DFT results

Q: What does r2SCAN+rVV10 give for MnIn2Zr2Se6 [C2/m]?
A: The elastic constant C11 is 84.3 GPa, the elastic constant C12 is 24.3 GPa, the elastic constant C13 is 19.9 GPa, the elastic constant C22 is 75.0 GPa, the elastic constant C23 is 14.1 GPa and the elastic constant C33 is 57.1 GPa.